r²SCAN gives Ag₃C₆FeN₆ in P-31m a magnetic moment of 0.1 μB/atom.
AM05 gives Ag3ReF7 in Cm a magnetic moment of 0.3 μB/atom.
optB88-vdW predicts that BaLaFe4O7 in I-4 has a magnetic moment of 1.3 μB/atom.
MS0 predicts that AlNi₇ in I4/mmm has a magnetic moment of 0.5 μB/atom.